{"compound": "Ca3Ag3As2Sb", "space_group": "P-62m", "system": "(10-10) surface plane, t_film = 12.5 Å", "method": "DFT-r2SCAN", "E_surf [J/m^2]": 0.96}
{"compound": "Ir2PdSn4", "space_group": "R-3m", "system": "(10-11) surface plane, t_film = 3.6 Å", "method": "DFT-r2SCAN", "E_surf [J/m^2]": 0.95}
{"compound": "SnGeTe3", "space_group": "Ima2", "system": "(010) surface plane, t_film = 6.3 Å", "method": "DFT (LDA)", "E_surf [J/m^2]": 0.19}
{"compound": "Rb2Co2NiS4", "space_group": "Fmmm", "system": "(110) surface plane, t_film = 7.3 Å", "method": "DFT-PBEsol", "E_surf [J/m^2]": 0.89}